Simulation summary

| Formula | Space group | System | Theory | Remark | Result |
|---|---|---|---|---|---|
| monoclinic MgBa₂Si₂O₇ | - | - | DFT-r2SCAN | - | Ba RMS displacement per axis at 298 K 0.087 Å; Mg RMS displacement per axis at 298 K 0.082 Å; Si RMS displacement per axis at 298 K 0.074 Å; O RMS displacement per axis at 298 K 0.097 Å |
| tetragonal HgCuAgSiSe₄ | #82 | hole-type charge carriers | r2SCAN + spin-orbit coupling | The undoped crystal's own electrons and holes change the coefficient by 10 μV/K or more up to 10¹⁸ per cm³ at 300 K, up to 10¹⁹ at 600 K and up to 10²⁰ at 900 K, and the second set's often at heavier doping and lower temperature too. Those values, of which some even have their sign reversed, hang on the gap, and on giving electrons and holes the same relaxation time. r2SCAN usually makes a gap too narrow. HSE06 gives these bands a gap of 0.80 eV | maximum power factor divided by relaxation time at room temperature 24 ×10¹⁰ W/(m K² s); maximum power factor divided by relaxation time at 600 K 55 ×10¹⁰ W/(m K² s); maximum power factor divided by relaxation time at 900 K 71 ×10¹⁰ W/(m K² s) |
| monoclinic Mn₂MoP₁₂ | #15 | temperature: 300 K | DFT-r2SCAN | - | phonon frequency below which 50% of the heat is carried for a grain size of 100 nm 143 1/cm; phonon frequency below which 90% of the heat is carried for a grain size of 100 nm 250 1/cm |
| monoclinic HfGd₂O₅ | #15 | temperature: 300 K | DFT-r2SCAN | - | a-axis lattice thermal conductivity of a single 100 nm grain 1.8 W m⁻¹ K⁻¹; lattice contribution to the thermal conductivity along b within one grain of size 100 nm 1.7 W m⁻¹ K⁻¹; lattice thermal conductivity κL of an individual 100 nm crystallite along the c axis 1.6 W m⁻¹ K⁻¹ |